First-principles data

At the HISS level, a thin film exposing the (110) face of rubidium scandium oxide RbScO$_2$ (about 10 Å thick (on the ordered crystal's own axes), with Cs for the outermost Rb) shows a calculated direct band gap of 4.383 eV.
At the r2SCAN+D3(BJ) level, a (100)-oriented surface of magnesium zinc sulfide MgZnS$_2$ (Pnma) (9.4 Å film) shows an ionization potential (IP) of 5.85 eV.
According to r²SCAN, a substitutional In impurity at the Tl site (In_{Tl}) (site 1 of 2) in RbLaTl2I6 (R3, rhombohedral) (1-in-6 replacement) has a unit cell dimension a of 8.771 Å, a lattice parameter c of 22.86 Å, a mean dopant-site bond length (CN = 6) of 3.480 Å and a per-atom volume change ΔV/V$_0$ of -0.316 %.
According to PET-OMat-S (machine-learned potential), P substituting for Se ($\mathrm{P_{Se}}$) in MgZnSeTe (R3m) (1 in 16) has a substitution energy E$_{sub}$ of 1.64 eV.
At the HSE level, a (100) film of CuAl8 (about 8 Å thick ({110} on the underlying cubic axes), with Ti for the outermost Al) shows a calculated bandgap energy of 0.00 eV.
According to HSE, Ta substituting for Po in Cs2PoI6 (Fm-3m) (1 in 4) (remark: doubtful: it includes the strain energy of another functional's geometry) has a substitution energy E$_{sub}$ of -1.16 eV.
According to GGA-PBEsol, a neutral missing Mn atom ($\mathrm{v_{Mn}}$) in barium magnesium manganese selenide BaMg$_2$MnSe$_4$ (P2$_1$/m) (32-atom cell, from the pure elements) has a formation energy E$_f$ of 0.95 eV.
At the r²SCAN level, Ni substituting for Nb in L12 NbRu3 (Pm-3m) (1 in 8) shows a unit cell dimension a of 3.856 Å, a mean dopant-site bond length (CN = 12) of 2.642 Å and a per-atom volume change ΔV/V$_0$ of -1.186 %.
According to PET-OMat-S (machine-learned potential), Cu$_6$AlSn intermetallic (P-6m2) has an average volume per atom of 13.4 Å3/atom.
According to rVV10, an ultrathin sheet of Bi$_3$InSb$_2$Te$_9$ (Cm) (2 layers) (remark: doubtful) has an ionization potential (IP) of 5.28 eV.
According to WC, La2RuFeSi4 (Amm2) has an average DOS within approximately ±0.2 eV of the Fermi level of 0.566 states/eV per atom.
At the HSE level, Pd6SnSb2 (P-62m) (remark: doubtful) shows an average DOS within approximately ±0.4 eV of the Fermi level of 0.324 states/eV per atom.
According to GGA-PBEsol, the (100) surface of HfPtPd2 (I4/mmm) (7.9 Å film) has a surface energy σ of 2.25 J/m^2.
According to r²SCAN, HfZr2Fe6Al3 (Immm) (remark: doubtful) has a maximum zone-centre phonon frequency ω$_{max}$ of the modelled cell of 296.6 cm^-1.
According to GGA-PBEsol, In$_3$Bi$_3$Se$_3$S$_5$ (P1) has a ΔH$_f$ of -0.38 eV per atom.
At the rev-vdW-DF2 level, WVS2Se2 (P1, triclinic) shows an average DOS within approximately ±0.4 eV of the Fermi level of 0.546 states/eV per atom.
According to LDA, Pd substituting for Rh ($\mathrm{Pd_{Rh}}$) in RhCo$_2$ intermetallic (Fd-3m) (1 in 8) has an average DOS within approximately ±0.4 eV of the Fermi level of 1.383 states/eV per atom, a M$_{tot}$ per cell of 34.86 μ_B and a maximum site-projected spin moment of 1.774 μ_B.
According to r²SCAN, a (101)-oriented surface of Ca$_5$Pd$_4$Ag intermetallic (P4/mmm) (13.7 Å film) has a surface energy σ of 1.18 J/m^2.
According to GGA-PBEsol, the hafnium vanadium carbide Hf$_2$VC$_3$ (I4/mmm) has an average volume per atom of 11.2 Å3/atom.
According to PET-OMat-S (machine-learned potential), Hg$_2$Zn$_3$Se$_3$Te$_2$ (Cm) has a ΔH$_f$ of -0.42 eV per atom.
At the GGA-PBEsol level, a neutral Zn-on-Ca antisite (12-fold site) in Ca2Ag5Zn2 (P4/mmm) (36-atom cell) shows an average DOS within approximately ±0.4 eV of the Fermi level of 0.370 states/eV per atom.
Experimentally, undoped YCuO2 (phase not stated) has an optical gap of 3.5 eV. According to r2SCAN+D3(BJ), Sb substituting for Cu in delafossite YCuO2 (R-3m) (1 in 7) has a calculated maximum bandgap in the neighbourhood of the Fermi energy of 1.151 eV and a calculated energy of the lowest unoccupied state relative to the highest occupied state of 0.442 eV.
According to SOGGA, a neutral missing Bi atom ($\mathrm{v_{Bi}}$) in Ca$_2$SnBi$_4$ intermetallic (I4/mmm) (28-atom cell) has an average DOS within approximately ±0.4 eV of the Fermi level of 0.493 states/eV per atom.
At the GGA-PBEsol level, Ag substituting for Cu in La2Pd2Cu (C2/m) (1 in 6) shows a substitution energy E$_{sub}$ of -0.21 eV.
At the HSE level, Sc$_2$Cd intermetallic (Fmmm) shows an average DOS within approximately ±0.4 eV of the Fermi level of 0.853 states/eV per atom.
According to GGA-PBEsol, a (110)-oriented surface of WCr$_4$ intermetallic (I4/m) (4.6 Å film) has an average DOS within approximately ±0.2 eV of the Fermi level of 1.216 states/eV per atom.
At the GGA-PBEsol level, a (110)-oriented surface of Mg$_3$Sc$_4$Rh intermetallic (P4/mmm) (9.2 Å film) shows a workfunction of 3.57 eV.
At the HSE level, Si-I (311) (6.6 Å film, hydrogen-capped) shows a centre-to-centre vertical distance between the film's highest and lowest atoms other than hydrogen of 5.287 Å and a closest contact distance among atoms other than hydrogen of 2.344 Å.
According to LDA, CoSbO$_4$ (C2/c) has a net magnetization of 0.33 μ_B/atom.
At the LDA level, a neutral missing Be atom ($\mathrm{v_{Be}}$) (site 2 of 3) in beryllium mercury zinc telluride Be$_3$HgZn$_2$Te$_6$ (P3m1) (36-atom cell) shows a M$_{tot}$ per cell of 0.069 μ_B and a maximum site-projected spin moment of 0.006 μ_B.
According to GGA-PBEsol, the (110) surface of AlVO4 (Cmcm) (9.1 Å film) has an electron affinity of 6.56 eV.
At the r²SCAN level, a (10-10)-oriented surface of Ba$_2$CuZn intermetallic (P6$_3$/mmc) (7.7 Å film) (remark: doubtful: the k-mesh, or the interpolation on it, may be too coarse) shows a workfunction of 2.61 eV.